Simulation summary

Task: estimate the r2SCAN+rVV10 result for the reaction SnCl4(g) → SnCl3* + Cl* (dissociative adsorption; SnCl3 goes to the Ge atom and Cl to the Si atom) at neighbouring atoms of two dimers in one row (bare Si and bare Ge) on otherwise H-covered Si(001) with a (2×1) reconstruction (surface supercell of 2.36 nm²) (remark: not checked against measurements).
Answer: pre-reaction adsorption energy, negative when bound -0.38 eV and product energy referenced to the separated reactants -3.27 eV

Q: What does r2SCAN+rVV10 give for a freestanding (001)-oriented monoclinic Hf0.5Zr0.5O2 (P21/c) thin film with a thickness of 6 cation layers (cations ordered in alternating Hf and Zr planes, 1 HCl per surface, in-plane cell area 27 Å²) (remark: the same calculation in HSE06 missed its lab check; sensitive to the arrangement of H; the k-mesh can miss a band edge)?
A: The bulk-based ionization potential (IP) of the surface with higher E_vac is 8.13 eV and the ionisation energy from the bulk band edge (face with the lower vacuum level) is 7.45 eV.

Task: estimate the r2SCAN-D4//ωB97X-D3(BJ) result for gaseous SiBr(NMe2)3 (name: bromotris(dimethylamino)silane) (remark: not checked against measurements; the ion is at best metastable).
Answer: VDE of the anion 1.73 eV

Q: What does transition-state theory on ωB97M-V//r2SCAN+rVV10 give for the reaction Mo(CO)6 → Mo(CO)5* + CO at a full inhibitor layer of trimethoxy(phenyl)silane (bound by SiPh(OMe)3 + H* → SiC8H11O2* + CH4O; 2.1 per nm²), less one molecule per cell, on amorphous SiO2 with 4.1 OH/nm² (A = 1.45 nm², P = 10 Pa) (remark: not checked against measurements; one patch of a glass that a learned potential made; the reference layer relaxed to a lower form; the slab has a lower form; with estimated vibrations)?
A: The base-10 logarithm of the per-site net rate in s⁻¹ at 150 °C, assuming no competing reactions is -6.9, the base-10 logarithm of the per-site net rate in s⁻¹ at 250 °C, assuming no competing reactions is -5.6 and the base-10 logarithm of the per-site net rate in s⁻¹ at 350 °C, assuming no competing reactions is -4.8.

Q: What does RPBE//r2SCAN+rVV10 give for the reaction Ti(OCH3)3* + CH3OH(g) → Ti(OCH3)4* + H* (on O) at a top Ti atom (originally bonded to 5 O) on bare r-TiO2(110) (r = rutile) (cell area 1.15 nm²) (remark: not checked against measurements; a state may be metastable; sensitive to the slab's thickness)?
A: The reaction energy of the ligand uptake step is 0.23 eV.

Task: estimate the ωB97M-V//ωB97X-D3(BJ) result for an intermediate of the gas-phase ligand exchange Rh(CH2CHCHCH2)Cp + Al(CH3)3 → Rh(CH2CHCHCH2)(CH3) + Al(CH3)2Cp (singlet, with both the reactant and the product bonds) (remark: not checked against measurements).
Answer: enthalpy change from the free reactants at 298 K 30.2 kJ mol⁻¹

Task: estimate the rev-vdW-DF2 result for Ir(CH2CHCH)(CO)3* on Al/Ir-terminated IrAl(110).
Answer: net charge of the adsorbed species by Bader analysis -1.31 e, adsorption-induced work function change at a coverage of one adsorbate per 1.79 nm² 0.26 eV and highest adsorbate normal-mode frequency (harmonic approximation) 3015 cm-1

Task: estimate the RPBE//r2SCAN+rVV10 result for the etch reaction NiCl2(s) + 2 CH3OH(g) → Ni(OCH3)2(g) + 2 HCl(g) of bulk NiCl2 crystal (R-3m) (remark: only r2SCAN+rVV10 has a lab check's verdict).
Answer: ΔE_rxn per atom removed (overall reaction) 2.16 eV